First-principles data

| compound | symmetry | theory | cohesive energy correction ΔE_coh from AFQMC [eV atom⁻¹] |
|---|---|---|---|
| BaMg2O3 | Immm | AFQMC on cohesion (against r2SCAN) | -0.07 |
| Mg₄ZnO₅ | I4/m, No. 87 | AFQMC on cohesion (against r2SCAN) | -0.05 |